1. CuBiSe2 (Pnma, No. 62): DFT-PBEsol energy of formation -0.24 eV per atom [experiment: CuBiSe2 (phase not stated): formation enthalpy -105.9 kJ/mol (298 K, EMF)]
2. IrNi2CuAl4 (Pmm2, No. 25): SevenNet-0 (machine-learned potential) (remark: doubtful: it relaxed to a cell whose proportions differ from the given one's by over 8%) energy of formation -0.65 eV per atom
3. ScRuNiSi2 (I-4m2, No. 119): DFT (LDA) (remark: doubtful: it includes the strain energy of another functional's geometry) energy of formation -0.83 eV per atom
4. La2GdAl3F18 (Immm, No. 71): DFT-r2SCAN energy of formation -4.09 eV per atom
5. YPt2Al (R-3m, No. 166): MS-PBEl (remark: doubtful: it includes the strain energy of another functional's geometry) energy of formation -1.16 eV per atom
6. Sr6Ga5N (R-3c, No. 167): optB86b-vdW (remark: doubtful: it includes the strain energy of another functional's geometry) energy of formation -0.57 eV per atom
7. Cu8Al (I4/mmm): r²SCAN-L (remark: doubtful: it includes the strain energy of another functional's geometry) energy of formation -0.08 eV per atom
8. Ti6Fe2CoIr3 (I4mm, No. 107): PET-OMat-S (machine-learned potential) energy of formation -0.64 eV per atom
9. Mn3Co2Ge3 (P63/mcm, No. 193): MACE-MPA-0 (machine-learned potential) energy of formation -0.18 eV per atom
10. Ta3Nb3Pt2 (R32, No. 155): DFT-HSE06 (remark: doubtful: it includes the strain energy of another functional's geometry) energy of formation -0.51 eV per atom
11. Mo5Cr4 (I4/mmm, No. 139): DFT-PBEsol energy of formation 0.10 eV per atom
12. BaAuAgGe2 (I-4m2): DFT-r2SCAN energy of formation -0.45 eV per atom
13. Nb8Ta3AlMo4 (Pm-3m, No. 221): DFT-r2SCAN energy of formation -0.09 eV per atom
14. VW7Mo4Pd4 (I4mm, No. 107): DFT-r2SCAN energy of formation 0.05 eV per atom
15. IrRuNi6Ge2Si6 (R3, No. 146): DFT-r2SCAN energy of formation -0.39 eV per atom
16. Ba2Ge6Te7Se (Cm, No. 8): PET-OMat-S (machine-learned potential) energy of formation -0.48 eV per atom
17. Sc2Ti2Ge2N (I4/mmm, No. 139): DFT-r2SCAN energy of formation -1.20 eV per atom
18. NiAuSn4 (P21/c, No. 14): DFT-HSE06 (remark: doubtful: it includes the strain energy of another functional's geometry) energy of formation -0.07 eV per atom
19. ZrCoNi5Si6 (Cmm2, No. 35): LAK (remark: doubtful: it includes the strain energy of another functional's geometry) energy of formation -0.38 eV per atom
20. Pt5NiCu4 (P4/mmm): MACE-MPA-0 (machine-learned potential) energy of formation -0.13 eV per atom
21. ScAlO3 perovskite: DFT-HSE06 energy of formation -3.43 eV per atom
22. Ba4Cu3 (C2/m, No. 12): PBEsol+D3(BJ) (remark: doubtful: it includes the strain energy of another functional's geometry) energy of formation 0.19 eV per atom
23. MoIr2 (Cmcm, No. 63): MS-B86bl (remark: doubtful: it includes the strain energy of another functional's geometry) energy of formation -0.35 eV per atom
24. Mg2ZnN2 (C2/m, No. 12): r²SCAN+D3(BJ)-ATM energy of formation -0.63 eV per atom